{"compound": "V_O–H complex with a single H in low-density a-InGaZnO4 (density 4.75 g/cm³)", "system": "charge state -1, H bonded to two In atoms (1.83 and 2.11 Å), closest O 2.63 Å away from H", "method": "r²SCAN", "remark": "a learned potential made the glass; this method's wavenumbers just missed their lab check", "maximum harmonic vibrational wavenumber of H [1/cm]": 1471, "Bader net charge on hydrogen [e]": -0.47}